Computed values

monoclinic CoO$_{8}$P$_{2}$Pb (C2/m) | r²SCAN+U | electron mass (along b): 0.56 m_e | electron mass (at 17° from [101]): 0.78 m_e | electron mass (at 7° from [10−1]): 0.91 m_e
tetragonal SiTeZr (P4/nmm), n-type conduction | r²SCAN + spin-orbit coupling (remark: The undoped crystal's own electrons and holes change the coefficient by 10 μV/K or more up to 10²¹ per cm³ at 300 K, up to 10²¹ at 600 K and up to 10²¹ at 900 K, and the second set's often at heavier doping and lower temperature too. Those values hang on the overlap, and on giving electrons and holes the same relaxation time. r2SCAN can close a real gap. HSE06 gives these bands no gap) | Seebeck coefficient at 600 K (doping 1e+21 per cm³): -4 μV/K
Co2RhIr2 (P-3m1) | r²SCAN + spin-orbit coupling | orbital moments (spins along c, Ir): -0.003 μB | orbital moments (spins along a, Co): 0.079 μB | orbital moments (spins along a, Ir): 0.003 μB
LaVO4 (P21/c), O vacancy, site 4e at 0.39 0.22 0.12, in the growth that favours it most | r²SCAN with HSE06 band edges (remark: further charges may be stable) | formation energy with Fermi level at valence band top (charge 0): 1.56 eV
triclinic AuCu$_{2}$F$_{8}$ (P-1) | r²SCAN+U+rVV10 | site moments (Cu): 1.00 μB
orthorhombic Ge$_{2}$Pt$_{3}$ (Pnma) | DFT-r2SCAN | lowest plasmon: 18.73 eV | plasmonic quality −ε1/ε2 at 633 nm: 0.06
orthorhombic Ga$_{5}$Ir$_{2}$Y (Immm), iridium-193 Mössbauer spectra | DFT-r2SCAN | quadrupole splitting (Ir): 2.27 mm/s | field gradient Vzz (Ir): 13.8 ×10²¹ V/m² | field gradient's asymmetry (Ir): 0.63
Ba6IrSe2Br3 (C2/m) | r²SCAN+rVV10 | nearest neighbours (Ba–Ir): 2.99 Å | nearest neighbours (Ba–Se): 3.26 Å | nearest neighbours (Ba–Br): 3.37 Å
monoclinic CoLa$_{2}$Si$_{2}$ (C2/m) | DFT-r2SCAN | mean Bader basin volume (La): 24.2 Å³ | mean Bader basin volume (Co): 16.0 Å³ | mean Bader basin volume (Si): 23.2 Å³
wolframite-type GaO$_{4}$Ta (P2/c), native Ga interstitial ($\mathrm{Ga_{i}}$), in the growth that favours it most | r²SCAN with HSE06 band edges (remark: further charges may be stable) | formation energy with Fermi level in mid gap: -0.58 eV
Ba3NS (C2/c) | r²SCAN+rVV10 shifted to the HSE06 gap | birefringence at long wavelengths: 0.389 | birefringence at 589 nm: 0.676 | onset of direct absorption at 1 per μm: 0.41 eV
trigonal ordered Mg$_{0.5}$Cd$_{0.5}$Se (P3m1) | r²SCAN+rVV10 | rms displacement along one axis at 298 K (Mg): 0.132 Å | rms displacement along one axis at 298 K (Cd): 0.145 Å | rms displacement along one axis at 298 K (Se): 0.126 Å
monoclinic Al$_{4}$O$_{15}$Sr$_{6}$Y$_{2}$ (C2), at 300 K | DFT-r2SCAN | frequency below which heat is carried (50%): 59 cm-1
tetragonal AuCu$_{4}$La$_{2}$Sn$_{3}$ (P-4m2) | DFT-r2SCAN | field gradient Vzz (Au): 19.8 ×10²¹ V/m² | field gradient's asymmetry (Au): 0.00
monoclinic Al$_{11}$IrSr (C2/m) | DFT-r2SCAN | field gradient Vzz (Ir): 2.48 ×10²¹ V/m² | field gradient's asymmetry (Ir): 0.01
trigonal AlPO$_{4}$(10-10) on top of cubic HfO$_{2}$(110) | r²SCAN+rVV10 | work of separation: 1.18 J/m² | interface dipole: 1.32 eV
Tm(OH)2Cl (Pnma), at 300 K | r²SCAN+rVV10 | heat capacity weighted anharmonic linewidth percent of frequency: 1.6
tetragonal PdPtZn$_{2}$ (P4/mmm) | DFT-r2SCAN | field gradient Vzz (Pt): 15.2 ×10²¹ V/m² | field gradient's asymmetry (Pt): 0.00
orthorhombic Ag$_{2}$Cl$_{5}$Na (Cmcm) | r²SCAN+rVV10 shifted to the HSE06 gap | refractive index at 589 nm: 1.50
tetragonal Co$_{2}$PdZr$_{2}$ (P4/mbm) | r²SCAN + spin-orbit coupling | magnetic anisotropy constant: -0.25 MJ/m³ | magnetic anisotropy energy: -0.061 meV per magnetic atom
orthorhombic PtTi$_{2}$V (Ama2) | DFT-r2SCAN | field gradient Vzz (Pt): -3.44 ×10²¹ V/m² | field gradient's asymmetry (Pt): 0.67
rhombohedral Ga$_{4}$Ir$_{2}$Mn (R-3m) | r²SCAN + spin-orbit coupling | orbital moments (spins along c, Mn): 0.037 μB | orbital moments (spins along c, Ir): 0.000 μB | orbital moments (spins along a, Mn): 0.036 μB | orbital moments (spins along a, Ir): 0.008 μB
rhombohedral BFSe (R3m) | r²SCAN+rVV10 | rms displacement along one axis at 298 K (B): 0.113 Å | rms displacement along one axis at 298 K (Se): 0.110 Å | rms displacement along one axis at 298 K (F): 0.156 Å
KMnCl3 (Pnma) | r²SCAN + spin-orbit coupling | orbital moments (spins along c, Mn): 0.005 μB | orbital moments (spins along a, Mn): 0.005 μB
orthorhombic Bi$_{2}$GeO$_{5}$(110) with an orthorhombic Ru$_{4}$Si$_{3}$(001) overlayer | r²SCAN+rVV10 with HSE06 band edges (remark: this method failed a lab check: a barrier's change between two metals on one substrate) | electron barrier: 0.33 eV
orthorhombic HfMgMnS$_{4}$ (Imma) | r²SCAN + spin-orbit coupling | orbital moments (spins along c, Mn): 0.005 μB | orbital moments (spins along b, Mn): 0.004 μB
rhombohedral AuF$_{6}$Zn (R-3) | DFT-r2SCAN | quadrupole coupling size (Au): 303 MHz | highest NQR line (Au): 152 MHz
MgPt3In5 (C2/c) | DFT-r2SCAN | field gradient Vzz (Mg): -0.14 ×10²¹ V/m²
triclinic Mn$_{5}$NaS$_{8}$ (P1) | DFT-r2SCAN | magnetic moment: 0.00 μB/atom
tetragonal NbPd$_{4}$Pt$_{4}$ (I4/mmm) | DFT-r2SCAN | field gradient Vzz (Pt): -8.89 ×10²¹ V/m² | field gradient's asymmetry (Pt): 0.11
rhombohedral CrS$_{2}$Tl (R3m) | r²SCAN + spin-orbit coupling | orbital moments (spins along c, Cr): -0.019 μB
hexagonal B$_{4}$MnNb (P6/mmm) | r²SCAN + spin-orbit coupling | magnetic anisotropy constant: -0.43 MJ/m³ | magnetic anisotropy energy: -0.14 meV per magnetic atom